Computed values

Compound  Case  Method  Remark  Result
the reaction CH2C(O)CHC(CH)O* + O* → CH2C(O)CHC(C)O* + OH* on Rh(100)  -  rev-vdW-DF2  this method missed its lab check  transition-state energy relative to the separately adsorbed reactants 1.07 eV
NH<sub>2</sub> on the bare (001) surface of anatase TiO<sub>2</sub>  associative (non-dissociative) adsorption at 0.78 nm⁻²  r2SCAN+rVV10  the real surface's reconstruction is left out; the surface is metastable, as it has a lower form; a bond of the surface opens  shortest bond from adsorbate N to surface Ti 2.08 Å; largest Δd(N-H) on adsorption -0.011 Å
SiO<sub>2</sub>(101) (α-cristobalite, single SiOH: 4.9 nm⁻²)  surface O atom (bonded to Si, and to Ga of the adsorbate; 0.3 Å below the adsorbate-free surface's top heavy atom) beside the adsorbed product of the step O-GaEt2* → O-GaHEt* + CH2=CH2 (earlier: GaEt3 binds at O-H and loses Et as C2H6), adsorbed at a surface density of 0.61 × 10¹⁴ per cm²  HSE06 ΔSCF on r2SCAN+rVV10 geometries  its lab check passed, but had no case like this; the product may have lower forms  O 1s BE (vs. E<sub>vac</sub> of the adsorbate-free surface, one-point calibration to experiment) 536.34 eV; O 1s core-level shift with respect to the substrate line -1.61 eV
amorphous 2:3:1 indium-gallium-zinc oxide  O atom (bonded to 1 In and 2 Ga at 1.85 to 2.19 Å), quenched structure 3, no defects  HSE06 on r2SCAN geometries  such values missed their lab check; a learned potential made the glass  oxygen-17 quadrupolar coupling C_Q 5.99 MHz
(OH + H)/GaAs(110) (one Ga-OH bond per top Ga, one As-H bond per top As)  Zn atom (in C2H5Zn; bonded to C, and to 2 O of the surface) of the adsorbed product of the step O-H* + ZnEt2 → O-ZnEt* + C2H6, adsorbed at a surface density of 0.74 × 10¹⁴ per cm²  PBEsol ΔSCF on r2SCAN+rVV10 geometries  not checked against measurements; the surface is metastable, as it has a lower form; the product may have lower forms  Zn 2p3/2 core-level binding-energy shift relative to Zn with 2 C neighbours in gaseous DEZ -2.27 eV
a-Ga<sub>2</sub>O<sub>3</sub>  O atom (bonded to 3 Ga; 3.21 Å from the defect) at an O vacancy (charge +2; the missing O was bonded to 3 Ga; nearest metals Ga at 1.4 Å, Ga at 2.0 Å, Ga at 2.3 Å, Ga at 2.7 Å and Ga at 3.3 Å)  r2SCAN meta-GGA  not checked against measurements; a learned potential made the glass; without the cell's charged background, about 0.2 eV higher per unit of positive charge; with the core hole its sign may differ  O 1s BE shift (initial state only) vs. mean O BE of the defect-free film 0.31 eV; O 1s BE shift (initial state only, same atom, defective minus pristine) -0.28 eV
Sn–O bond cleavage in Sn(OH)F<sub>2</sub>-OSn(OH)<sub>3</sub> (a cluster model of SnO<sub>2</sub>) by HCl in aqueous solution  3 more waters included explicitly, 1 mol dm⁻³ etchant with its components already associated, metal first takes up the new ligand  ωB97M-V/SMD//B3LYP-D4  this method missed its lab check; includes the metal's uptake of water; the metal may hold too few waters; forms with a further bridge, which can be much lower, were left out  ΔG(separated reactants → reactant complex) at 25 °C -124.0 kJ/mol; G<sub>rel</sub> of the 1st TS (forming Sn–Cl bond, 25 °C, zero at separated reactants) -102.3 kJ/mol; G<sub>rel</sub> of the intermediate after coordination of a new non-water ligand to the metal and before bond cleavage (25 °C, reference: separated reactants) -184.0 kJ/mol; Gibbs free energy change ΔG on going from the separated reactants to the second TS (Sn–O scission) at 25 °C -127.0 kJ/mol; G(product complex) − G(separated reactants) at 25 °C -146.7 kJ/mol
amorphous Ru<sub>36</sub>Ta<sub>54</sub>N<sub>10</sub> (a-Ru<sub>36</sub>Ta<sub>54</sub>N<sub>10</sub>)  liquid-quenched  LDA on PBEsol geometries  a learned potential made the glass  D(E<sub>F</sub>) 0.71 states/(eV atom)